Calculated properties

At the r2SCAN level, monoclinic ErMoO₄Cl (C2/m, #12) shows an electron DOS effective mass of 1.5 mₑ, an effective density of states in the conduction band at 300 K of 4.8e+19 cm⁻³, a splitting between the lowest and second-lowest conduction bands of 0.34 eV, a hole effective mass of 1.7 mₑ, a hole DOS effective mass of 9.4 mₑ and a valence band effective density of states N_v at 300 K of 7.2e+20 cm⁻³. According to r2SCAN, orthorhombic YCo₂Si (Cmcm, #63) has a formation energy from the elements of -0.52 eV atom⁻¹. According to r2SCAN + SOC, rhombohedral Lu(OH)₃ (R3̄, #148) has a valence-band spin splitting Δ_v of 0.00 meV, a linear-in-k valence-band spin-splitting parameter of 0.00 eV Å, a conduction-band spin splitting of 0.00 meV and a SOC-induced spin-splitting parameter α (conduction band) of 0.00 eV Å. At the r2SCAN+U level, rhombohedral Sr₃FeRhO₆ (R3̄c, #167) shows a Rh–O nearest-neighbor distance of 2.04 angstrom, a Fe–O nearest-neighbor distance of 2.10 angstrom and a Sr–O nearest-neighbor distance of 2.46 angstrom.